Simulation summary

Crystal & Case & Method & Remark & Energy of the highest point on the proposed path relative to the adsorbed reactant [eV] \\
\hline
the reaction Ni(CH2CHCH2)(Cp)* → Ni(CH2CHCH2)* + (Cp)* on Ni-terminated δ-Ni2Si(100) (axes b < a < c) precovered with 5.7 CH3 per nm² & 1.05 nm² cell & r2SCAN+rVV10//rev-vdW-DF2 & the same calculation in rev-vdW-DF2 missed its lab check on clean surfaces' barriers; the layer rearranges into a higher form than its reference, and a lower one may exist; no saddle, and the path may rise further & 0.87 \\
reaction H$_2$* → 2 H* on Rh(111) precovered with 2.5 MeCp per nm² & surface cell area 1.57 nm² & rev-vdW-DF2 & this method missed its lab check on clean surfaces' barriers; an adsorbed state may be short-lived; only a state on top of the layer, and a chemisorbed one may have been missed; it may split as it lands; no saddle, as the path falls straight to the products & 0.04 \\